Computed values

Mo(110) (clean surface), surface Mo atom (bonded to 10 Mo, and to Zn and C of the adsorbate; 0.1 Å above the adsorbate-free surface's top heavy atom) beside intact adsorbed ZnMe2, surface concentration Γ = 0.89 nm⁻²; PBEsol ΔSCF on r2SCAN+rVV10 geometries (remark: its lab check passed, but had no case like this; at best metastable, as a reacted form is lower); EB(Mo 3d5/2) (EF = 0, calibrated to one experimental line): 227.75 eV; Mo 3d5/2 BE shift from the substrate signal: -0.15 eV